* OH-terminated amorphous SiO₂ (4.1 OH nm⁻²), reaction O-H* + O-SiHMe(OEt)* → (O)2SiHMe* + EtOH (later ligand exchange; following O-H* + SiHMe(OEt)2 → O-SiHMe(OEt)* + EtOH; the grafted Si is bonded to one O of the surface), 1.45 nm² cell: r2SCAN+rVV10 (remark: one patch of a glass that a learned potential made; the reference surface relaxed to a lower form) lower limit on ν_i of the TS imaginary mode 257 cm⁻¹
* bare amorphous InGaZnO4, etch step COF2(g) → COF (on 1 Ga and 1 O) + F (on 2 Zn), with the surface's O-Ga and In-O formed (COF2 breaking its C-F bond), 1.16 nm² cell: r2SCAN+rVV10 (remark: one patch of a glass that a learned potential made; the saddle covers only a later part of the step; so low a frequency is only rough) lower limit on the imaginary-mode frequency ν_i at the saddle point 62 cm⁻¹
* F/Si(110) at a coverage of one F on every top-layer Si atom, etch step F2(g) → F (on the site's own Si and its neighbour Si) + F (on the site's own Si), with the surface's Si-Si parted (the first reaction of F2 near the Si-Si back bond of (*Si)(*SiF)SiF2; once the site has reacted with 1 F2), 1.25 nm² cell: r2SCAN+rVV10 (remark: so low a frequency is only rough) lower limit on the imaginary-mode frequency ν_i at the saddle point 160 cm⁻¹
* bare Si₀.₅Ge₀.₅(100) in the p(2×2) buckled-dimer reconstruction, etch step (*Ge)2(*SiCl)GeCl → the surface without it + GeCl2(g) (GeCl2 leaving, with its neighbour's Cl; once the site has reacted with 1 Cl2), 1.22 nm² cell: r2SCAN+rVV10 (remark: one random arrangement of the alloy; the saddle covers only part of the step; the saddle may be that of another motion; so low a frequency is only rough) lower limit on the imaginary-mode frequency ν_i at the saddle point 62 cm⁻¹
* bare InAs(110), etch step PF3(g) → F (on 1 In) + PF2 (on 1 As) (PF3 breaking its P-F bond), 1.57 nm² cell: r2SCAN+rVV10 (remark: the saddle may be that of another motion; so low a frequency is only rough) lower limit on the imaginary-mode frequency ν_i at the saddle point 37 cm⁻¹